First-principles data

* O3-NaScO₂ in R-3m, rhombohedral: Boltzmann equation in r²SCAN wave-like tunneling fraction of the lattice thermal conductivity at 300 K from the Boltzmann transport equation with r2SCAN 2.00 %, ratio of κL in the most conductive direction to that in the least conductive at 300 K (Boltzmann transport, r²SCAN) 2.22, κ_lat along the lowest-conductivity axis (T = 300 K, BTE, r²SCAN) 6.94 W/(m K), r2SCAN BTE mode-averaged phonon linewidth normalized by frequency at 300 K 1.70 %, Tr(κL)/3 at 300 K from DFT (r2SCAN) and the Boltzmann transport equation 12.59 W/(m K), direction-averaged κL (r2SCAN, 300 K, 20 nm grains) 6.5 W/(m K)
* AgCu₂AsTe₄ in I-42m, tetragonal: Boltzmann equation in r²SCAN+rVV10 wave-like tunneling fraction of the lattice thermal conductivity at 300 K from the Boltzmann transport equation with r2SCAN 4.04 %, r2SCAN+vdW average phonon linewidth-to-frequency ratio at 300 K 2.4 %